4H-SiC [P6₃mc], Pb on the C site (PbC), 4H polytype, hexagonal C site, neutral charge state, orientationally averaged by HSE06 (partly with r2SCAN force constants) + T-matrix and Boltzmann transport (remark: the same calculation in r2SCAN missed its lab check; from a small supercell, whose images affect the defect strongly) -> defect density required to reduce the lattice thermal conductivity by 10% at 300 K 1.4e+18 cm^-3, defect density required to reduce the lattice thermal conductivity by 50% at 300 K 2.5e+19 cm^-3